- intermetallic Al<sub>3</sub>Zr in I4/mmm, freestanding (101) thin film (t = 1.22 nm), D023, 25 atomic planes, Al on top and bottom, termination cut 0.49 Å over the next Al layer, 300 K, j ∥ [010], decomposed by projection on atom-centred spheres: r²SCAN proportion of the total ballistic conductance G<sub>bal</sub> in atomic plane 13 from the top (a plane of aluminum) 0.9 %
- Cu in Fm-3m, freestanding (110) thin film (t = 1.14 nm), thickness: 9 atomic layers, top-side adsorbate: ordered O at 5.5 atoms/nm², temperature: 300 K, transport direction: [1-10], partitioning: atomic-sphere projection: r²SCAN proportion of the total ballistic conductance G<sub>bal</sub> in atomic plane 6, counting from the top 11.5 %, proportion of the total ballistic conductance G<sub>bal</sub> in atomic plane 7, counting from the top 11.3 %, proportion of the total ballistic conductance G<sub>bal</sub> in atomic plane 8, counting from the top 11.5 %, proportion of the total ballistic conductance G<sub>bal</sub> in atomic plane 9, counting from the top 10.2 %
- Ti in P63/mmc, free-standing 1.27 nm thick (10-10) film, 10 atomic layers, both faces Ti-terminated and cut 0.85 Å above the next layer, 300 K, current along [1-210], by projection on atomic spheres: r²SCAN (remark: magnetic here, unlike the bulk, perhaps spuriously; functionals differ widely on its moments) proportion of the total ballistic conductance G<sub>bal</sub> in atomic plane 1, counting from the top 14.0 %, proportion of the total ballistic conductance G<sub>bal</sub> in atomic plane 2, counting from the top 10.9 %, proportion of the total ballistic conductance G<sub>bal</sub> in atomic plane 3, counting from the top 8.1 %, proportion of the total ballistic conductance G<sub>bal</sub> in atomic plane 4, counting from the top 8.6 %, proportion of the total ballistic conductance G<sub>bal</sub> in atomic plane 5, counting from the top 8.4 %
- palladium silicide PdSi in Pnma, freestanding (100) thin film (t = 0.84 nm), conduction along [010] at 300 K, partitioned by atomic-sphere projection weights, slab of 12 atomic layers cleaved to leave Si 0.97 Å above the underlying Pd plane on each face: r²SCAN proportion of the total ballistic conductance G<sub>bal</sub> in atomic plane 1 from the top (a plane of silicon) 6.6 %, proportion of the total ballistic conductance G<sub>bal</sub> in atomic plane 2 from the top (a plane of palladium) 12.8 %, proportion of the total ballistic conductance G<sub>bal</sub> in atomic plane 3 from the top (a plane of palladium) 11.8 %, proportion of the total ballistic conductance G<sub>bal</sub> in atomic plane 4 from the top (a plane of silicon) 4.5 %, proportion of the total ballistic conductance G<sub>bal</sub> in atomic plane 5 from the top (a plane of silicon) 4.0 %, proportion of the total ballistic conductance G<sub>bal</sub> in atomic plane 6 from the top (a plane of palladium) 10.4 %
- molybdenum phosphide MoP in P-6m2, freestanding (0001) thin film (t = 3.02 nm), 19-atomic-layer slab, Mo termination on both surfaces, ordered O overlayer adsorbed on the upper one at a coverage of 5.5 atoms/nm², 300 K, current ∥ [11-20], atomic-sphere projection: r²SCAN relative contribution of adsorbed oxygen to the ballistic conductance 0.4 %, proportion of the total ballistic conductance G<sub>bal</sub> in atomic plane 1 from the top (a plane of molybdenum) 8.8 %, proportion of the total ballistic conductance G<sub>bal</sub> in atomic plane 2 from the top (a plane of phosphorus) 0.2 %, proportion of the total ballistic conductance G<sub>bal</sub> in atomic plane 3 from the top (a plane of molybdenum) 10.6 %, proportion of the total ballistic conductance G<sub>bal</sub> in atomic plane 4 from the top (a plane of phosphorus) 0.4 %, proportion of the total ballistic conductance G<sub>bal</sub> in atomic plane 5 from the top (a plane of molybdenum) 9.1 %
- tantalum carbide TaC in Fm-3m, unsupported Ø 0.79 nm nanowire with [110] axial orientation, made, periodic Ta<sub>7</sub>C<sub>7</sub> cell of 14 atoms, current parallel to the wire at 300 K, weighted by atomic-sphere projections: r²SCAN (remark: magnetic here, unlike the bulk, perhaps spuriously; functionals differ widely on its moments; another spin state competes) ballistic conductance fraction at undercoordinated sites 90.0 %
- tantalum silicide TaSi<sub>2</sub> in P6<sub>2</sub>22, freestanding (10-11) thin film (t = 0.78 nm), 20-layer slab, Si-terminated on both sides, outermost Si–Si interlayer spacing 0.67 Å before relaxation, transport along [1-210] at 300 K, projected onto atomic spheres: r²SCAN proportion of the total ballistic conductance G<sub>bal</sub> in atomic plane 13 from the top (a plane of silicon) 1.5 %, proportion of the total ballistic conductance G<sub>bal</sub> in atomic plane 14 from the top (a plane of tantalum) 8.0 %, proportion of the total ballistic conductance G<sub>bal</sub> in atomic plane 15 from the top (a plane of tantalum) 10.0 %, proportion of the total ballistic conductance G<sub>bal</sub> in atomic plane 16 from the top (a plane of tantalum) 12.3 %, proportion of the total ballistic conductance G<sub>bal</sub> in atomic plane 17 from the top (a plane of silicon) 1.5 %, proportion of the total ballistic conductance G<sub>bal</sub> in atomic plane 18 from the top (a plane of silicon) 2.6 %
- Os in P63/mmc, free-standing 0.65 nm thick (0001) film, 3 atomic layers, with 7.7 N atoms/nm² adsorbed in an ordered layer on the top face, 300 K, current along [11-20], by projection on atomic spheres: r²SCAN relative contribution of adsorbed nitrogen to the ballistic conductance 3.8 %, proportion of the total ballistic conductance G<sub>bal</sub> in atomic plane 1, counting from the top 28.2 %, proportion of the total ballistic conductance G<sub>bal</sub> in atomic plane 2, counting from the top 24.8 %, proportion of the total ballistic conductance G<sub>bal</sub> in atomic plane 3, counting from the top 43.3 %